HSE predicts that ordered MgS0.6Se0.2Te0.2 [Imm2] has a theoretical band gap of 2.5 eV. r²SCAN gives MnZr3O [Pm-3m] a formation energy per atom of -1.2 eV/atom. GW (G0W0 from HSE06) gives ordered Zn0.5Hg0.5Se [Cmmm] a theoretical band gap of 1.2 eV. PET-OMat-S (machine-learned potential) predicts that GaAgAu2 [P4/mmm] has a mean atomic volume of 18 Å³ per atom. HSE gives Cu3Rh [Pmm2] a mean density of states in a window of roughly ±0.2 eV centred on EF of 0.488 states/eV per atom. GGA-PBEsol gives MgBa2F6 [P-3m1] a ΘD (elastic) of 359.6 K. vdW-DF3-opt2 predicts that C11b PdTi2 (-1.5% isotropic strain within the (110) plane) has a mean density of states in a window of roughly ±0.2 eV centred on EF of 0.614 states/eV per atom, a Fermi velocity averaged over the Fermi surface of 4.198 10⁵ m/s, a strain energy per atom of 5.372 meV per atom and a mean in-plane stress σ∥ (positive = tensile) of -3.806 GPa. GGA-PBEsol predicts that SnMoHf [I4/mmm] (in the unit cell of HfNbSn) (remark: without LO-TO splitting) has a top zone-centre optical mode of 214 1/cm.